DFT results

CsZnF3 (Pm-3m), compare: structure; PBEsol; PBEsol band gap 3.71 eV
KBiTi2O6 (No. 51); HSE06; theoretical smallest direct gap 4.52 eV; vs measured: K0.5Bi0.5TiO3 (alloy, P4mm): optical gap 3.01 eV (ceramic, direct, (αhν)^2 plot, UV-visible Tauc plot)
Ni9As (P4/m); PBE; bulk elastic modulus 190 GPa
TaCo2Ir (No. 123), transition: Curie; r2SCAN; magnetic disordering energy 22 meV per spin; local magnetic moment size in the magnetically disordered state relative to the ordered state 98 %; P(spin-disordered) − P(spin-ordered) 0.2 GPa
RbGaCrF4 (No. 8); r²SCAN+U; mean atomic volume 19 A^3/atom
Cs2PdBiP (No. 40); r2SCAN; ΔHf -0.5 eV atom⁻¹
ZrRe2 (No. 194); PBE; crystallographic density Dx 14.61 g/cm^3; cohesion energy 7.66 eV atom⁻¹; density of states at the Fermi energy 0.88 per eV per atom
BiAuO2 (No. 15); r2SCAN; crystallographic density Dx 9.44 g/cm^3; cohesion energy 3.60 eV atom⁻¹